Computed values

crystal & symmetry & system & functional & mean lattice thermal conductivity at 300 K [W/(m K)] & lattice thermal conductivity across the c axis at 300 K [W/(m K)] & lattice thermal conductivity along the c axis at 300 K [W/(m K)] & mean lattice thermal conductivity at 300 K with a single isotope of each element [W/(m K)] \\
\hline
tetragonal AlGaN₂ & P4/mmm & 3/3 superlattice & DFT (r2SCAN) & 16.42 & 17.96 & 13.33 & 16.50 \\